Simulation summary

Within harmonic transition-state theory on RPBE//rev-vdW-DF2, the reaction N2O* → N2* + O* on Ru(0001) precovered with 2.9 PF3 per nm² (1.02 nm² cell) is found to have a log10 k_fwd (s⁻¹) at 200 °C of 12.6, a log10 k_fwd (s⁻¹) at 300 °C of 12.6, a log10 k_fwd (s⁻¹) at 400 °C of 12.7, a log10 of the reverse reaction rate per site in s⁻¹ at unit coverages and 300 °C of -16.2 and a log10 of the reactive uptake coefficient at 300 °C, excluding site blocking by the layer of -5.0.
CH₃C* → CH₂C* + H* on Rh(100) was studied in harmonic transition-state theory on RPBE//rev-vdW-DF2, where its log10 k_fwd (s⁻¹) at 200 °C equals 4.9, its log10 k_fwd (s⁻¹) at 300 °C equals 6.2, its log10 k_fwd (s⁻¹) at 400 °C equals 7.1 and its log10 of the reverse reaction rate per site in s⁻¹ at unit coverages and 300 °C equals 8.3.